Computed values

Compound & Case & Functional & Remark & Result \\
\hline
interstitial O near the interface of amorphous Al2O3 on amorphous InGaZnO4 & 0.5 Å into the amorphous InGaZnO4 from interface 2, bonded to 1 O + 1 Zn at charge +2, bonded to 1 Al + 2 In + 1 Zn at charge -2 & HSE06 & one site in one model; a metastable level; includes a wider rearrangement of the stack; not converged with the cell's size; its depth differs with its charge; this method missed its lab check & transition level above valence band of amorphous InGaZnO4 (-1/-2) 1.11 eV; transition level below conduction band of amorphous InGaZnO4 (-1/-2) 1.52 eV; transition level above valence band of amorphous Al2O3 (-1/-2) 0.98 eV; transition level below conduction band of amorphous Al2O3 (-1/-2) 4.46 eV \\
O-vacancy defect near the interface of an amorphous SiO$_{2}$ film on amorphous InGaZnO$_{4}$ & distance from interface 2 into the amorphous SiO$_{2}$: 0.1 Å & HISS & one site in one model; a nearby site is lower; a lower state of another sort isn't counted; the same calculation in HSE06 missed its lab check & transition level above valence band of amorphous InGaZnO4 (+2/0) 2.63 eV \\